rearranged F-containing amorphous HfO$_{2}$ after adsorption of 0.8 HF/nm², 1.20 nm² cell; rev-vdW-DF2//r2SCAN+rVV10 (remark: one patch of a glass that a learned potential made); shift of the vacuum level from the unmodified surface, relative to the potential deep in the slab -0.23 eV